DFT results

K2IrOs3O12 in C2, No. 5 by r²SCAN -> unsigned on-site spin magnetic moment (Os, w/ SOC) 0.45 Bohr magnetons
SrLa2Co in R3m by r²SCAN -> total magnetic moment per atom 0.09 Bohr magnetons per atom
Na2LiBr3 in C2/m, No. 12 by r2SCAN+rVV10 -> hole mass 7° off the bc-plane normal 2.1 m₀, hole effective mass along the b axis 2.2 m₀, hole effective mass at 7 degrees from the crystallographic c direction 2.2 m₀
Ag2CdBr2Cl2 in Pmn2_1, No. 31 by r2SCAN+rVV10 -> E(VB) − E(VB−1) 0.03 eV
NiSb2O6 in P321, No. 150 by r2SCAN+U -> total magnetic moment per atom 0.07 Bohr magnetons per atom
Yb4As3 in I-43d by r²SCAN -> absorption cross section per unit volume of a small sphere in water from 400 to 700 nm 8.4 μm²/μm³, absorption cross section per unit volume of a small sphere in water from 700 to 1350 nm 3.9 μm²/μm³
Sn2OBrF in Cmme, No. 67 by r²SCAN -> electron occupation of the 5s subshell per tin atom 1.8, VBM-referenced center of mass of the occupied Sn 5s partial DOS -4.38 eV, electron occupation of the 5p subshell per tin atom 1.0, VBM-referenced center of mass of the occupied Sn 5p partial DOS -3.69 eV, electron occupation of the 2p subshell per oxygen atom 5.0, VBM-referenced center of mass of the occupied O 2p partial DOS -4.07 eV
NaTaTeO6 in P-31c by r²SCAN -> effective mass of electrons 0.81 m₀
Y3PdAg2In3 in P-62m, No. 189 by r²SCAN -> volume per atom 22.7 Å3/atom
TlCdClF2 in P4mm, No. 99 by r2SCAN+rVV10 -> elastic constant C11 94.9 GPa, elastic constant C12 41.4 GPa, elastic constant C13 33.5 GPa, elastic constant C33 57.2 GPa, elastic constant C44 6.4 GPa, elastic constant C66 26.4 GPa
Ti2PtAs2 in P6_3/mmc, No. 194 by r²SCAN -> D(E_F) with spin-orbit interaction 0.34 per eV per atom
MoMn8Ru3 in P3m1, No. 156 by r²SCAN -> enthalpy of formation 0.08 eV/atom
CaPdAl in Imma, No. 74 by r²SCAN -> enthalpy of formation -0.72 eV/atom
C12H12N4S2 in P2_1/c, No. 14 by r2SCAN + spin-orbit coupling -> spin-splitting energy ΔE (VB) 0.00 meV, valence-band spin-splitting constant 0.00 eV Å, spin-orbit-induced spin splitting in the conduction band 0.00 meV, conduction band spin splitting parameter α_c 0.00 eV Å
K2MnH5 in P4/mmm, No. 123 by r²SCAN -> density-of-states mass of conduction electrons 2.1 m₀, effective density of states at the conduction band edge at 300 K 7.9e+19 cm^-3, gap to the next-higher conduction band in the same spin channel 0.16 eV, effective mass of a hole (m*_h) 0.90 m₀, m_dh* 6.1 m₀, effective density of states in the valence band at 300 K 3.8e+20 cm^-3
NaCuNpTe3 in Cmcm, No. 63 by r2SCAN+rVV10 shifted to the HSE06 gap -> long-wavelength refractive index 3.08, clamped-ion dielectric permittivity ε(∞) 9.48, index of refraction at 589 nm 3.13, long-wavelength birefringence 0.355, double refraction for 589 nm light 0.483, direct absorption onset at α = 1 μm⁻¹ 1.43 eV
AuGa in I4/mcm, No. 140 by r²SCAN -> resistivity–mean free path product along the worst axis 43.0 ×10⁻¹⁶ Ω m²
BaAu2As2 in C2/m, No. 12 by r²SCAN -> imaginary part of the interband dielectric function at 3 eV 14, imaginary part of the interband dielectric function at 5 eV 6.6
Sr2AgAuSb2 in P-6m2, No. 187 by r2SCAN+rVV10 -> zz component of the Sr electric-field-gradient tensor in its principal axis system 0.17 ×10²¹ V/m², EFG asymmetry parameter η at the Sr site 0.00, modulus of the strontium nuclear quadrupole coupling e²Qq/h 1.23 MHz, highest Sr NQR frequency 0.205 MHz, zz component of the Ag electric-field-gradient tensor in its principal axis system 17.9 ×10²¹ V/m², EFG asymmetry parameter η at the Ag site 0.00
BiMo2O7(O3) in P2_1/m, No. 11 by r2SCAN+rVV10 -> effective mass of electrons 18.00 m₀
ZnSc3N2 in P63/mmc by r²SCAN -> bulk modulus B_0 125 GPa
HgAu2Cl8 in C2/c, No. 15 by r2SCAN+rVV10 -> computed band-gap energy 1.69 eV
ThV4O12 in I4_1/acd, No. 142 by r²SCAN -> electron eff. mass (ab plane) 4.4 m₀
Sc4RuAl in F-43m, No. 216 by r²SCAN -> mean Bader charge on scandium atoms 1.18 e, mean Bader charge on ruthenium atoms -2.88 e, mean Bader charge on aluminum atoms -1.71 e